Calculated properties

Task: estimate the PBEsol on HSE06 geometries result for the La_Zr-Y_Zr complex in m-zirconium(IV) oxide (charge -1, spin 1/2, about C1 symmetry, nucleus: Zr with 7 O at 2.04 to 2.34 Å, 4.02 Å from the atom with the most spin) (remark: this charge is never the stable one; the isotropic part lacks core polarization).
Answer: b(⁹¹Zr) (axial hf coupling, A∥ = a + 2b) -4.23 MHz